## tungsten carbide [P6̄m2], unsupported (0001) film with a thickness of 2.98 nm, made, 21-atomic-layer slab, W termination on both surfaces, 300 K, current ∥ [11̄00]
r2SCAN results
remark: not checked against measurements
ballistic conductance per unit width G/W: 11.7 G₀/nm
ballistic conductance per unit cross-sectional area: 0.304 ×10¹⁵ S/m²
conductance per unit cross section relative to bulk in the ballistic limit: 1.15
conductivity normalised by its bulk value at the same constant τ: 1.10

## the reaction SiH2I* → SiHI* + H* on Cu(111)
harmonic transition-state theory on rev-vdW-DF2 results
remark: this method missed its lab check on barriers
log10 k_fwd (s⁻¹) at 200 °C: 5.4
log10 k_fwd (s⁻¹) at 300 °C: 6.6
log10 k_fwd (s⁻¹) at 400 °C: 7.4
log₁₀(k_−1/s⁻¹), reverse step, per site with θ = 1 for each reacting adsorbate, T = 300 °C: 8.6

## gas-phase dissociation Ta(NtBu)H → TaH + NtBu
PBE0-D3(BJ)//ωB97X-D3(BJ) results
remark: not checked against measurements; a ground state's spin is unsure; lacks the spin-orbit correction
BDE(0 K): 6.23 eV

## clean (111) surface of iridium, B atom (in BH; bonded to H, and to 3 Ir of the surface) of reacted BH3 (split into BH (on Ir) and 2 × H (on Ir)), coverage = 0.98/nm2
PBEsol ΔSCF on r²SCAN+rVV10 geometries results
remark: its lab check passed, but had no case like this; other products may be lower
binding energy of the B 1s photoemission line (zero at the Fermi level, calibrated using one measured line): 188.75 eV

## a-InGaZnO (In:Ga:Zn = 1:3:2), Ga atom (bonded to 5 O; 3.64 Å from the defect) at an O vacancy holding two H (charge +2; as one H on metal and a hydroxyl; the missing O was bonded to 1 Ga and 3 Zn; nearest metals Ga at 1.7 Å, Zn at 2.1 Å, Zn at 2.2 Å, Zn at 2.7 Å and Ga at 3.0 Å)
HSE06 on r²SCAN geometries results
remark: such values missed their lab check; a learned potential made the glass; includes a lasting rearrangement of the glass
C_Q(⁷¹Ga): 32.2 MHz

## a-InGaZnO (In:Ga:Zn = 10:1:1), O atom (bonded to 3 In at 2.04 to 2.23 Å), defect-free, melt-quenched sample 3
LAK on r²SCAN geometries results
remark: such values missed their lab check; a learned potential made the glass
¹⁷O quadrupole coupling constant (C_Q): -3.05 MHz

## Rh(CO)₃⁺ formation from gas-phase RhCl(CO)₃ (e⁻ + RhCl(CO)₃ → Rh(CO)₃⁺ + Cl + 2e⁻)
B2GP-PLYP-D3(BJ)//ωB97X-D3(BJ) results
remark: not checked against measurements
thermodynamic energy threshold E_thr at 0 K: 11.21 eV

## amorphous-phase InGaZnO₄, In atom (neighbours O at 2.15, 2.18, 2.18, 2.26 and 2.30 Å; H at 1.89 Å; nearest metal Ga at 3.02 Å; 1.89 Å from the defect) at interstitial H (charge -1; as H on metal; nearest metals In at 1.9 Å, In at 1.9 Å, Ga at 2.8 Å, Ga at 2.8 Å and Zn at 3.2 Å)
HSE06 ΔSCF on r²SCAN geometries results
remark: not checked against measurements; a learned potential made the glass; usually not the lowest form at this charge; includes a lasting rearrangement of the glass; without the cell's charged background, about 0.2 eV higher per unit of positive charge
E_B(In 3d) − ⟨E_B(In 3d, defect-free film)⟩: 0.03 eV